- Ni2FeF6 in Pbcn: r2SCAN+U bulk modulus 112 GPa
- Tl6Se3I in P2_1/m: r2SCAN+rVV10 bulk modulus 21 GPa
- ZnBe4Te5 in I-4m2: r2SCAN+rVV10 bulk modulus 59 GPa
- Sc4SiTe3 in P2/c: r²SCAN bulk modulus 67 GPa
- NbP4O12 in Pbcn: r²SCAN bulk modulus 5 GPa
- ZnBeS2 in R3m: r2SCAN+rVV10 bulk modulus 88 GPa
- Re5Al3 in P4/mmm: r²SCAN bulk modulus 252 GPa
- KBaPb2Hf2TiTaS12 in P1: r²SCAN bulk modulus 72 GPa
- TlIn3Te3 in Pnnm: r2SCAN+rVV10 bulk modulus 31 GPa
- K6(XeO6)(O2) in P-1: r²SCAN bulk modulus 29 GPa
- CaHf5TiTaCo7Sb8 in R3m: r²SCAN bulk modulus 125 GPa
- RbCuTe2Se2 in P2_12_12_1: r²SCAN bulk modulus 15 GPa
- VO2F (vanadium dioxyfluoride) in Cc: r²SCAN bulk modulus 32 GPa
- scheelite zirconium germanate: r²SCAN bulk modulus 228 GPa; vs lab value: bulk modulus 238 GPa
- Mo2O3(PO4)2 in Fmm2: r²SCAN bulk modulus 101 GPa
- MgTi3N4 in R-3m: r²SCAN bulk modulus 252 GPa